DFT results

Ta₃NbRu₄ in I4/mmm, #139 (-1.6% [110] uniaxial strain) was studied in DFT-r2SCAN, where its average volume per atom equals 15.7 Å^3/atom.
Within MS1, perovskite SrBiO₃ (+1.5% shear deformation between [100] and [010]) is found to have a calculated band-gap energy of 0.63 eV.
Pb₂SiGe₂ in R3m, #160 (keeping the Sn₂SiGe₂ lattice) was studied in DFT-r2SCAN, where its density of states within about 0.2 eV of the Fermi energy equals 0.184 states/eV per atom.
Within DFT-HSE06, Zr₂SnC MAX phase is found to have an elastic constant C33 of 259.9 GPa, an elastic constant C44 of 103.0 GPa, a Poisson's ratio (Voigt–Reuss–Hill average) of 0.233, a vL (polycrystal) of 6.015 km/s, a vt (polycrystal) of 3.548 km/s and a Debye temperature (elastic) of 447.9 K.
Within DFT-PBEsol, In₅AlP₄As₂ in P3m1, #156 ((11-20) biaxial strain, ε = +1%) (remark: doubtful: the gap is so narrow that the bands may be crossed or inverted) is found to have a calculated smallest direct gap of 0.118 eV.
Within MACE-MPA-0 (machine-learned potential), ScZn4As2 in P42/mnm is found to have an elastic constant C11 of 47.03 GPa, an elastic constant C12 of 69.11 GPa, an elastic constant C13 of 47.78 GPa, an elastic constant C33 of 91.29 GPa and an elastic constant C44 of -27.16 GPa.
USiS in P4/nmm, #129 ((001) biaxial strain, ε = +2.4%) was studied in DFT-PBEsol, where its lattice strain Δd/d0 of the (001) planes equals -1.004 %.
Within PET-MAD-S 1.6 (machine-learned potential), La₂Pt₂Pd₄B in I4/mmm, #139 is found to have an average volume per atom of 17.5 Å^3/atom.